r2SCAN+rVV10 predicts that the etch step (*O)3Si(CF3) + HF(g) + H2O(g) → (*O)3SiF + CHF3(g) + H2O(g) (HF replacing CF3, with H2O as the proton's relay) on α-cristobalite SiO2(101) with 4.9 single silanols per nm² (1.63 nm² cell) has a length of the new Si-F bond in the product of 1.58 Å.